Task: estimate the r2SCAN, from the optical spectrum result for Ac4SbS3 [I4/mmm].
Answer: Drude plasma frequency 4.81 eV

Q: What does r2SCAN+rVV10, from the optical spectrum give for LaIn14As [P4/mmm]?
A: The Drude plasma frequency is 7.11 eV.

Q: What does r2SCAN+rVV10, from the optical spectrum give for Y4BiMgSe4 [I4/m]?
A: The Drude plasma frequency is 4.01 eV.

Q: What does r2SCAN, from the optical spectrum give for FeCo6Ga5 [Cmmm]?
A: The Drude plasma frequency is 3.77 eV.

Q: What does r2SCAN, from the optical spectrum give for Hf2SeS2 [P3m1]?
A: The Drude plasma frequency is 3.75 eV.

Task: estimate the r2SCAN, from the optical spectrum result for Nb3N4 [Pm-3m].
Answer: Drude plasma frequency 7.07 eV

Q: What does r2SCAN, from the optical spectrum give for LiCa3La3Mg6Au8Te6 [P4/nmm] (wavelength: 633, thickness: 10)?
A: The Drude plasma frequency is 4.04 eV.

Q: What does r2SCAN, from the optical spectrum give for Li3BeC2 [Cm]?
A: The Drude plasma frequency is 3.34 eV.

Task: estimate the r2SCAN, from the optical spectrum result for LiCd2 [P6222].
Answer: Drude plasma frequency 6.67 eV

Task: estimate the r2SCAN, from the optical spectrum result for CuAl4 [I4/mmm].
Answer: Drude plasma frequency 9.35 eV

Q: What does r2SCAN, from the optical spectrum give for YZrTe2 [R-3m]?
A: The Drude plasma frequency is 3.10 eV.

Task: estimate the r2SCAN, from the optical spectrum result for Ca4TlPb3 [Im-3m].
Answer: Drude plasma frequency 6.37 eV